DFT results

r2SCAN run on amorphous Ga-Zn mixed oxide with a molar Ga-to-Zn ratio of 2:1, O atom (bonded to 4 Ga; to 3 Ga without the defect; 2.56 Å from the defect) at interstitial H (charge -1; as a hydroxyl; nearest metals Ga at 2.5 Å, Ga at 2.5 Å, Zn at 2.9 Å, Ga at 3.0 Å and Ga at 3.2 Å) (remark: such values missed their lab check; a learned potential made the glass; metals trap two of the electrons, and in HSE06 such forms are almost never as stable as charge +1; includes a lasting rearrangement of the glass) finished: ¹⁷O quadrupolar coupling constant C_Q = -2.47 MHz, asymmetry η_Q of the quadrupole coupling tensor = 0.46
HSE06 on r2SCAN geometries run on amorphous InGaZnO4 of low density (4.75 g/cm³), O atom (bonded to 1 In and 2 Ga; 3.31 Å from the defect) at interstitial H (charge +1; as a hydroxyl; nearest metals Ga at 2.6 Å, In at 2.8 Å, Ga at 2.9 Å, Zn at 3.0 Å and Zn at 3.4 Å) (remark: such values missed their lab check; a learned potential made the glass) finished: ¹⁷O quadrupolar coupling constant C_Q = 4.27 MHz
rev-vdW-DF2 run on cyclo[C(CCH)CCHCHCHCH] adsorbed on Mo(110) precovered with 10.7 O per nm², 1.12 nm² cell (remark: this method missed its lab check on clean surfaces; the layer rearranges into a higher form than its reference, and a lower one may exist; the layer has a lower arrangement that the search missed) finished: formation energy relative to CH4(g) and H2(g) = 8.07 eV, ΔΔE_ads vs. clean surface (positive = weaker binding) = 1.84 eV
r2SCAN+rVV10 run on Si(111) with one H bonded to every outermost Si atom, etch step (*Si)3SiH + HCl(g) → (*Si)3SiCl + H2(g) (HCl replacing H), 1.15 nm² cell finished: length of the newly formed Si-Cl bond in the product = 2.09 Å
r2SCAN+rVV10 run on m-Hf0.5Zr0.5O2 (P21/c), clamped to the polar phase's (101) plane at +3% biaxial strain, in its own lowest orientation, one quasi-random Hf16Zr16O64 cell finished: mean Born dynamical charge of Hf = 5.21 e, mean Born dynamical charge of Zr = 5.28 e, mean Born dynamical charge of O = -2.62 e
rev-vdW-DF2 run on I in place of one Co atom 1.9 Å below the ferromagnetic Co(0001) surface (remark: this method missed its lab check on pure metals) finished: E_sub (I from HI(g) − ½ H2(g), Co to FM bulk Co) = 3.09 eV, segregation energy ΔE_seg referenced to a like site 4.0 Å beneath the surface (negative values favour this site) = 0.28 eV
r2SCAN run on intrinsic fault in the (111) stacking of a random fcc Cu0.75Pt0.25 alloy, without segregation (remark: rough) finished: increase in separation across the fault, along the fault normal = 0.02 Å
harmonic transition-state theory on optB88-vdW//rev-vdW-DF2 run on CH3O* dissociation to CH3* + O* on the CoAl(110) surface exposing both Al and Co (remark: the same calculation in rev-vdW-DF2 missed its lab check on barriers) finished: lg(k_fwd/s⁻¹) at 200 °C = -1.5, lg(k_fwd/s⁻¹) at 300 °C = 1.1, lg(k_fwd/s⁻¹) at 400 °C = 2.9, common logarithm of the rate constant of the back reaction in s⁻¹ per site, at 300 °C and unit coverages = -5.1
HSE06 on r2SCAN geometries run on amorphous InGaZnO_x (In/Ga/Zn molar ratio 3/1/2), O atom (bonded to 1 In, 1 Ga and 1 Zn at 1.85 to 2.16 Å), defect-free, quenched sample 7 (remark: such values missed their lab check; a learned potential made the glass) finished: ¹⁷O quadrupolar coupling constant C_Q = 4.74 MHz
PBEsol ΔSCF on r2SCAN+rVV10 geometries run on α-cristobalite SiO2(101) surface with 4.9 single silanol groups per nm², O atom (in Cl2H2MoO2; bonded to H and Mo; one of 2 alike) of the adsorbed product of the step O-MoCl3(OH)* + H2O → O-MoCl2(OH)2* + HCl (earlier: MoCl5 binds at O-H and loses Cl as HCl, then H2O replaces the grafted group's Cl with OH, releasing HCl), coverage 0.61 per nm² (remark: not checked against measurements; the product may have lower forms) finished: ΔE_B(O 1s) relative to O bound to 2 H in H2O(g) = -2.19 eV
HSE06 run on α-aluminum oxide (space group R-3c, No. 167), (Si_Al + O_i) complex, in its lowest form at each charge (remark: not checked against measurements) finished: lowest eigenvalue of the elastic dipole tensor in charge state -3, with the Fermi level at the VBM (positive for lattice expansion) = 5.3 eV, middle principal elastic dipole moment at charge -3, Fermi level at VBM (sign convention: positive expands the crystal) = 47.1 eV, largest principal elastic dipole component, q = -3, Fermi level referenced to and set at the VBM (positive sign for lattice dilation) = 52.7 eV
r2SCAN ΔSCF on r2SCAN+rVV10 geometries run on amorphous HfO2 with 6.7 OH groups/nm², surface Hf atom (bonded to 6 O, and to O of the adsorbate; 3.1 Å below the adsorbate-free surface's top heavy atom) beside reacted hexafluoroacetylacetone (enol) (split into C5HF6O2 (on Hf) and H (on O)), coverage 0.84 per nm² (remark: its lab check passed, but had no case like this; one small patch, and a learned potential made the glass; other products may be lower; less sure for a transition metal in a compound) finished: Hf 4f7/2 CLS relative to the substrate component = 0.65 eV, initial-state contribution to the Hf 4f7/2 core-level shift relative to the substrate peak = 0.57 eV, final-state component of the Hf 4f7/2 CLS (referenced to the substrate line) = 0.08 eV